First-principles data

Co<sub>2</sub>Ni<sub>3</sub>Al<sub>2</sub> (space group C2/m, no. 12) was studied in DFT-PBEsol, where its bulk elastic modulus equals 192 GPa.
Within SevenNet-l3i5 (machine-learned potential), BaSr<sub>2</sub>Lu<sub>4</sub>O<sub>9</sub> (space group R32, no. 155) is found to have a bulk elastic modulus of 113 GPa.
Zr3Hf2TiPd6 (space group Cmmm) was studied in DFT-r2SCAN, where its bulk elastic modulus equals 147 GPa.
Within PET-OMAD-S (machine-learned potential), Mo6Ag (space group Fmmm) is found to have a bulk elastic modulus of 229 GPa.